According to r²SCAN, MgScGa6 (P4/mmm) has a D(E) averaged from about 0.2 eV below to about 0.2 eV above EF of 0.428 states/eV per atom. According to v2-sregTM, Hf2TiSe3Te3 (P3m1) (+4.5% uniaxial strain along [11-20], other dimensions held) has a D(E) averaged from about 0.2 eV below to about 0.2 eV above EF of 0.221 states/eV per atom. At the PBEsol level, ZrTa3B4 (Pmm2, orthorhombic) shows a D(E) averaged from about 0.2 eV below to about 0.2 eV above EF of 0.226 states/eV per atom, a shear modulus (VRH average) of 201.0 GPa, an aggregate Young's modulus Y (VRH) of 482.0 GPa, a VRH Poisson's ratio of 0.199, a longitudinal acoustic velocity (polycrystalline average) of 6.636 km s⁻¹ and a polycrystalline transverse sound velocity of 4.069 km s⁻¹. According to r²SCAN+SOC, Ag3GeS4 (I-42m, tetragonal) has a D(E) averaged from about 0.2 eV below to about 0.2 eV above EF of 0.718 states/eV per atom. According to HISS, LaScNi2Sn2 (P-3m1) has a D(E) averaged from about 0.2 eV below to about 0.2 eV above EF of 0.296 states/eV per atom, a shear modulus (VRH average) of 52.23 GPa, an aggregate Young's modulus Y (VRH) of 132.5 GPa, a C11 of 189.2 GPa, a C12 of 85.46 GPa and a C13 of 45.52 GPa. At the PBEsol+SOC level, BaMgInSn2 (I-4m2, tetragonal) shows a D(E) averaged from about 0.2 eV below to about 0.2 eV above EF of 0.370 states/eV per atom. According to HSE06, Ge5Si2C (P3m1, trigonal) (+0.75% axial strain in the [11-20] direction) has a D(E) averaged from about 0.2 eV below to about 0.2 eV above EF of 0.046 states/eV per atom, an energy difference ΔE with respect to the unstrained lattice of 0.496 meV per atom and a uniaxial stress (tension positive) of 1.101 GPa. At the PBEsol level, LuNi4Ga (F-43m, cubic) shows a D(E) averaged from about 0.2 eV below to about 0.2 eV above EF of 0.743 states/eV per atom, a shear modulus (VRH average) of 54.31 GPa, an aggregate Young's modulus Y (VRH) of 146.8 GPa, a C11 of 224.4 GPa, a C12 of 135.9 GPa and a C44 of 62.29 GPa. At the AM05 level, Ge2C (I-4m2) shows a D(E) averaged from about 0.2 eV below to about 0.2 eV above EF of 0.031 states/eV per atom. At the LAK level, Pd2AgSn (Fm-3m, cubic) shows a D(E) averaged from about 0.2 eV below to about 0.2 eV above EF of 0.387 states/eV per atom and a ⟨vF⟩ of 9.497 10⁵ m/s. According to HSE06, La2PdCu (P4/mmm, tetragonal) has a D(E) averaged from about 0.2 eV below to about 0.2 eV above EF of 0.818 states/eV per atom, a ⟨vF⟩ of 4.851 10⁵ m/s, a shear modulus (VRH average) of 17.31 GPa, an aggregate Young's modulus Y (VRH) of 47.38 GPa, a C11 of 92.08 GPa and a C12 of 45.45 GPa. At the MS1 level, YScPdCu (F-43m) shows a D(E) averaged from about 0.2 eV below to about 0.2 eV above EF of 0.680 states/eV per atom and a ⟨vF⟩ of 5.384 10⁵ m/s. At the r²SCAN+rVV10 level, PdNiB2 (Pmn21) shows a D(E) averaged from about 0.2 eV below to about 0.2 eV above EF of 0.359 states/eV per atom. According to PBEsol, TaAu5 (C2/m, monoclinic) ((001) in-plane biaxial strain of +1.5%) has a D(E) averaged from about 0.2 eV below to about 0.2 eV above EF of 0.483 states/eV per atom, an energy difference ΔE with respect to the unstrained lattice of 4.732 meV per atom and a direction-averaged in-plane stress σip (positive for tension) of 2.919 GPa. According to rev-vdW-DF2, LaY3 (P-6m2, hexagonal) (using the LaSc3 cell parameters) has a D(E) averaged from about 0.2 eV below to about 0.2 eV above EF of 1.526 states/eV per atom and a ⟨vF⟩ of 2.726 10⁵ m/s. At the BEEF-vdW level, W5Ag (Cmmm, orthorhombic) (+2% (001) biaxial strain, out-of-plane dimension fixed) shows a D(E) averaged from about 0.2 eV below to about 0.2 eV above EF of 0.942 states/eV per atom, an energy difference ΔE with respect to the unstrained lattice of 22.70 meV per atom and a direction-averaged in-plane stress σip (positive for tension) of 10.49 GPa. At the HSE06 level, NbMo (Cmm2) shows a D(E) averaged from about 0.2 eV below to about 0.2 eV above EF of 0.605 states/eV per atom. At the PBEsol level, Nb2Mo4RhPt (Pmmm, orthorhombic) shows a D(E) averaged from about 0.2 eV below to about 0.2 eV above EF of 1.292 states/eV per atom, a shear modulus (VRH average) of 94.04 GPa, an aggregate Young's modulus Y (VRH) of 252.0 GPa, a VRH Poisson's ratio of 0.340, a longitudinal acoustic velocity (polycrystalline average) of 5.797 km s⁻¹ and a polycrystalline transverse sound velocity of 2.856 km s⁻¹. At the HSE06 level, TiAuZn (P6_3/mmc, hexagonal) shows a D(E) averaged from about 0.2 eV below to about 0.2 eV above EF of 0.465 states/eV per atom. At the r²SCAN+SOC level, OsPdP (F-43m) shows a D(E) averaged from about 0.2 eV below to about 0.2 eV above EF of 0.379 states/eV per atom and a ⟨vF⟩ of 7.665 10⁵ m/s. At the LDA level, NiGe (P2_13, cubic) (remark: doubtful: the average over energy may be far from the value at the Fermi level itself, and can even change the other way) shows a D(E) averaged from about 0.2 eV below to about 0.2 eV above EF of 0.401 states/eV per atom. According to LDA, TiCo2Al2 (I4/mmm, tetragonal) (at 6 GPa) has a D(E) averaged from about 0.2 eV below to about 0.2 eV above EF of 0.813 states/eV per atom, a spin polarization around the Fermi energy of -20.11 % and a highest spin magnetic moment among all atomic sites of 1.230 μ_B. At the HSE06 level, La2SbTe (R3m, rhombohedral) shows a D(E) averaged from about 0.2 eV below to about 0.2 eV above EF of 0.627 states/eV per atom and a ⟨vF⟩ of 3.581 10⁵ m/s. According to vdW-DF2, TaPt8 (I4/mmm, tetragonal) has a D(E) averaged from about 0.2 eV below to about 0.2 eV above EF of 1.018 states/eV per atom.